Computed values

triclinic rubidium hydrogen sulphate [P1, triclinic] | HSE06 hybrid DFT | calculated band gap 7.09 eV
Li5Ca9(BO3)7F2 [P1] | DD-r2SCANH | calculated band gap 8.09 eV
orthorhombic Al1 Bi1 H2 K2 [Imm2, orthorhombic] | G0W0 with spin-orbit coupling | calculated band gap 2.04 eV
cubic Ca3 Ga4 Pd4 [I-43m, cubic] | r2SCAN meta-GGA | calculated band gap 0.00 eV
delafossite CuCoO2 | r2SCAN+U | calculated band gap 1.33 eV
hexagonal barium dihydride [P6_3/mmc, hexagonal] | HSE06+D3 | calculated band gap 1.63 eV
orthorhombic As1 Rh1 S1 [Pca2_1, orthorhombic] | HSE06 hybrid DFT | calculated band gap 1.90 eV; vs measured: As1 Rh1 S1 (phase not stated): band gap = 1.2 eV
orthorhombic Cl1 Sc1 Te1 [Cmcm, orthorhombic] | HSE06 hybrid DFT | calculated band gap 0.90 eV
rhombohedral C1 Cs1 N1 O1 [R-3c, rhombohedral] | HSE06 hybrid DFT | calculated band gap 5.63 eV
perovskite barium zirconium trisulfide [Pnma, orthorhombic] | G0W0 with spin-orbit coupling | calculated band gap 2.07 eV; vs measured: band gap = 1.73 eV (perovskite, direct, UV-Vis and photoluminescence)
monoclinic Cd2 O4 Rb2 Sr1 [C2/m, monoclinic] | HSE06 hybrid DFT | calculated band gap 2.67 eV
hexagonal Al2 B10 Li1 Mg2 [P6/mmm, hexagonal] | r2SCAN meta-GGA | calculated band gap 0.00 eV
cubic F6 In2 Si1 [Fm-3m, cubic], start: r²SCAN | GW (G0W0@r2SCAN) | calculated band gap 6.58 eV
tetragonal Bi1 Li1 O4 Pt2 [P4/nmm, tetragonal] | HSE06 hybrid DFT | calculated band gap 1.25 eV
tetragonal Ga1 In1 Te4 Zn1 [I-4, tetragonal] | HSE06 hybrid DFT | calculated band gap 1.40 eV
trigonal F1 H1 Li2 [P3m1, trigonal] | DD-r2SCANH | calculated band gap 8.24 eV